Crystal  Symmetry  Method  Remark  Result
ErMn2  P63/mmc  r²SCAN  4f moments left out  fractional change in magnetic moment per fractional change in volume 0.70; incompressibility K 57.5 GPa
Co3HoB2  P6/mmm, #191  r²SCAN  -  ratio of absorption cross-section to particle volume for a small sphere suspended in water at wavelengths of 400 to 700 nm 16 μm²/μm³; ratio of absorption cross-section to particle volume for a small sphere suspended in water at wavelengths of 700 to 1350 nm 4.6 μm²/μm³
SnNiAg2F8  P2/m, #10  r2SCAN+U  -  calculated density 5.05 g/cm3
Ag2Hf  I4/mmm, #139  r²SCAN  -  reflectivity (450 nm) 51 %; reflectivity (550 nm) 53 %; reflectivity (633 nm) 53 %; reflectivity (650 nm) 53 %
PuNa3I6  C2, #5  r2SCAN+U  -  μ_0M_s 0.14 T
Na2Ba2SrAl4F20  P21/c  r²SCAN  -  single-crystal elastic constant C11 107 GPa; single-crystal elastic constant C12 45.6 GPa; single-crystal elastic constant C13 40.4 GPa; single-crystal elastic constant C22 116 GPa; single-crystal elastic constant C23 42.2 GPa; single-crystal elastic constant C33 128 GPa
W3Ta4  I4/mmm, #139  r²SCAN  -  lightness (L*) 78; CIE a* 1; b* coordinate in CIELAB colour space 2; metric chroma C*_ab 2
CoC2N4H2 (cobalt(II) hydrogencyanamide)  Pnnm, #58  r²SCAN  -  average atomic basin volume of cobalt from Bader analysis 9.4 Å³; average atomic basin volume of carbon from Bader analysis 7.0 Å³; average atomic basin volume of nitrogen from Bader analysis 15.6 Å³; average atomic basin volume of hydrogen from Bader analysis 3.4 Å³
GaRhVTi  F-43m, #216  r²SCAN  -  magnetic moment 0.75 μB per atom
InRh2Mg2Sc5  P4/mbm, #127  r²SCAN  -  formation enthalpy -0.51 eV/atom
IrS2  Pnma  r²SCAN  -  band-gap shift per unit pressure 11.3 meV/GPa; calculated ∂E_g/∂(ln V) -1.54 eV; calculated volume deformation potential of the minimum direct band gap -1.59 eV; incompressibility K 137 GPa
CoBaO2  P3121, #152  r2SCAN+U shifted to the HSE06 gap  -  photon energy at which the direct absorption coefficient reaches 1 μm⁻¹ 3.49 eV; calculated E_onset − E_g 0.73 eV; photon energy at which the direct absorption coefficient reaches 10 μm⁻¹ 3.94 eV; direct contribution to the absorption coefficient at 589 nm 0.00 per μm; ideal solar conversion efficiency of a 0.5 micron thick PV cell without phonon-assisted absorption 1.8 %
C14H15O22S4Sc3  P-1, #2  r2SCAN+rVV10  -  formation enthalpy -1.17 eV/atom
MnSc3C3  Cmcm, #63  r²SCAN  -  paramagnetic Curie–Weiss temperature -48 K
AlInZr4  C2/m, #12  r²SCAN  -  calculated E_gap 0.00 eV
W7Ta  P4/mmm, #123  r²SCAN  -  incompressibility 305 GPa
Zn2PdMg  I4/mmm, #139  r²SCAN  -  electric field gradient V_zz at Mg 1.44 ×10²¹ V/m²; Mg quadrupolar asymmetry parameter η_Q 0.00; abs(C_Q) for Mg 6.92 MHz; position of the highest-frequency peak in the magnesium NQR spectrum 2.08 MHz; electric field gradient V_zz at Pd -4.88 ×10²¹ V/m²; Pd quadrupolar asymmetry parameter η_Q 0.00
Y5PS4  I4/m, #87  r²SCAN  -  nearest-neighbour Y–P distance 2.74 Å; nearest-neighbour Y–S distance 2.78 Å
Al3Pt4Y2  Cmce, #64  r²SCAN  -  Y 4d projected DOS at the Fermi level (states/eV per Y atom) 0.74; Pt 5d projected DOS at the Fermi level (states/eV per Pt atom) 0.19; Al 3p projected DOS at the Fermi level (states/eV per Al atom) 0.38
SnAlLa  I41md, #109  r²SCAN  -  imaginary part of the interband dielectric function at 0.5 eV 81; imaginary part of the interband dielectric function at 0.75 eV 45; imaginary part of the interband dielectric function at 1 eV 31; imaginary part of the interband dielectric function at 1.25 eV 26; imaginary part of the interband dielectric function at 1.5 eV 23; imaginary part of the interband dielectric function at 2 eV 13
AgBi2ScS5  Cmc21  r2SCAN shifted to the HSE06 gap + spin-orbit coupling  -  real part of the refractive index for E ∥ a at 589 nm 3.75; n (E ∥ b, λ = 589 nm) 4.28; real part of the refractive index for E ∥ c at 589 nm 3.59
Rb3KS2  P-4m2  r2SCAN+rVV10  -  electron effective mass m_n* (density of states) 0.36 m₀; N_C (300 K) 5.4e+18 cm⁻³; energy separation between the two lowest conduction bands 0.88 eV; m_h 4.8 m₀; hole DOS mass m_dh 5.3 m₀; N_v at room temperature 3.1e+20 cm⁻³
Zn2LaGe2  P4/nmm, #129  r²SCAN  -  rigidity modulus 35.3 GPa; modulus of elasticity 92.1 GPa; transverse contraction ratio 0.30; calculated density 6.93 g/cm3; incompressibility K 78.5 GPa; universal anisotropy index A^U 0.63
Ir2SnGe  Pmmn  r²SCAN  -  DOS at the Fermi level (SOC included) 0.30 per eV per atom
CoCaRbH6  F-43m, #216  r²SCAN  -  energy above the hull (EAH) 51 meV/atom; cohesive energy of the solid 2.76 eV/atom; calculated density 2.97 g/cm3
Rb2AlF5  P4/mmm  r²SCAN  -  bulk/shear modulus ratio 1.66; longitudinal elastic wave velocity (v_l) 4.02 km/s; transverse acoustic velocity 2.32 km/s; average sound velocity 2.58 km/s; θ_D 293 K; minimum phonon thermal conductivity 0.70 W/mK
Ni8SbP2  C2/m, #12  r²SCAN  -  average atomic basin volume of nickel from Bader analysis 11.0 Å³; average atomic basin volume of antimony from Bader analysis 17.5 Å³; average atomic basin volume of phosphorus from Bader analysis 12.1 Å³
URbH2Br8  P-1, #2  r2SCAN+rVV10  -  electric field gradient V_zz at Rb -3.52 ×10²¹ V/m²; Rb quadrupolar asymmetry parameter η_Q 0.73; abs(C_Q) for Rb 11.4 MHz; position of the highest-frequency peak in the rubidium NQR spectrum 6.17 MHz; electric field gradient V_zz at H 1.78 ×10²¹ V/m²; H quadrupolar asymmetry parameter η_Q 0.01
InPdTi4  P4/mmm, #123  r²SCAN  -  rigidity modulus 55.7 GPa; modulus of elasticity 146 GPa; transverse contraction ratio 0.31; calculated density 6.63 g/cm3; incompressibility K 126 GPa; universal anisotropy index A^U 2.3
Li6Rb5B11O22  C2, #5  r²SCAN  -  m*_h,b 11 m₀; a-axis hole effective mass 13 m₀
Pb2RaO2Te  P21/m, #11  r2SCAN+rVV10  -  electric field gradient V_zz at Te -17.8 ×10²¹ V/m²; Te quadrupolar asymmetry parameter η_Q 0.35
YScWO6  P-31c  r²SCAN  -  number of electrons in occupied 4d states per Y atom 1.0; band center ε_4d − E_VBM of occupied Y states -2.61 eV; number of electrons in occupied 3d states per Sc atom 1.2; band center ε_3d − E_VBM of occupied Sc states -2.44 eV; number of electrons in occupied 5d states per W atom 3.0; band center ε_5d − E_VBM of occupied W states -4.05 eV